DFT results

We ran LAK on r2SCAN geometries on a Zn atom (neighbours O at 1.92, 2.03 and 2.06 Å; H at 1.66 Å; nearest metal Ga at 2.94 Å; 1.66 Å from the defect) at an O vacancy holding one H (charge +1; as H on metal; the missing O was bonded to 1 Ga and 2 Zn; nearest metals Ga at 1.7 Å, Zn at 2.0 Å, Ga at 3.0 Å, Zn at 3.1 Å and Ga at 3.7 Å) in low-density amorphous InGaZnO4 (5.53 g/cm³) (remark: such values missed their lab check; a learned potential made the glass) and found that its quadrupole coupling C_Q of ⁶⁷Zn is -19.6 MHz and its field-gradient asymmetry η is 0.50.